## organosilica glass (SiCOH) with equimolar CH3 and Si (model composition Si22C22O33H66), reaction Si-CH3 + HBr → Si-Br + CH4 of one molecule with one Si-CH3 bond, product formed by breaking one 1.84 Å Si-C bond singled out for a low TS, attacked Si center bearing 3 O and 1 C, outgoing C attached to 3 H and 1 Si with its other bonds 111°, 111° and 112° from the one that breaks
r2SCAN+rVV10 results
remark: the glass is a bond-switching model
distance from the molecule-derived Br to the attacked Si site: 2.21 Å